## PbO (plumbous oxide), nanosheet
GGA-PBEsol results
electron affinity: 2.1 eV

## ordered HfSe$_{1.5}$S$_{0.5}$, nanosheet, +0.8% uniaxial strain along a shortest lattice vector
GGA-PBEsol results
electron affinity: 5.1 eV

## WS2, sheet, -0.5% biaxial strain in its plane
GGA-PBE results
electron affinity: 3.8 eV

## ordered In$_{0.5}$Ga$_{0.5}$S, nanosheet
GGA-PBEsol results
remark: doubtful
electron affinity: 4.5 eV

## Zn2PBr, sheet, +0.75% uniaxial strain along a shortest lattice vector
revPBE+SOC results
remark: doubtful
electron affinity: 3.7 eV

## ordered W$_{0.5}$Mo$_{0.5}$S$_2$, nanosheet, +0.75% uniaxial strain in its plane, at right angles to a shortest lattice vector
GGA-PBE results
electron affinity: 4.0 eV

## SnS, sheet
HSE06@PBE results
electron affinity: 2.8 eV

## SnTiS$_4$, nanosheet
HSE results
electron affinity: 6.1 eV

## W2Se3Te, sheet, -1% biaxial strain in its plane
r2SCAN+rVV10 results
remark: doubtful
electron affinity: 3.8 eV

## CdGeI6, sheet, +1.6% biaxial strain in its plane
r²SCAN results
electron affinity: 5.8 eV

## MoO$_2$Br$_2$ (molybdenum dioxydibromide), nanosheet, +0.5% biaxial strain in its plane
HSE06@PBE results
electron affinity: 5.0 eV

## GaSBr, nanosheet
PW91 results
electron affinity: 5.0 eV